Simulation summary

According to HSE06 ΔSCF on r²SCAN+rVV10 geometries, a Hf atom (in Br2Hf; bonded to 2 Br, and to 2 O of the surface) of the adsorbed product of the step O-H* + O-HfBr3* → (O)2HfBr2* + HBr (earlier: HfBr4 binds at O-H and loses Br as HBr) on a-SiO2 (4.1 OH/nm²) (adsorbed at a surface density of 0.69 × 10¹⁴ per cm²) (remark: its lab check passed, but had no case like this; one small patch, and a learned potential made the glass; the surface is metastable, as it has a lower form; its calibration, in a metal, may not carry over; the product may have lower forms; less sure for a transition metal in a compound) has a core-level Hf 4f7/2 binding energy (from the vacuum level of the adsorbate-free surface, calibrated to one measured line) of 23.19 eV.
According to PBEsol ΔSCF on r²SCAN+rVV10 geometries, a surface Hf atom (bonded to 4 F and 4 O; 2.2 Å below the adsorbate-free surface's top heavy atom) beside intact adsorbed HCOOH on HfO2(-111) (monoclinic, fluorinated, F coverage 18.3 nm⁻²) (adsorbed at a surface density of 0.76 × 10¹⁴ per cm²) (remark: its lab check passed, but had no case like this; the surface is metastable, as it has a lower form; its calibration, in a metal, may not carry over; a bond of the surface opens; less sure for a transition metal in a compound) has a core-level Hf 4f7/2 binding energy (from the vacuum level of the adsorbate-free surface, calibrated to one measured line) of 24.20 eV.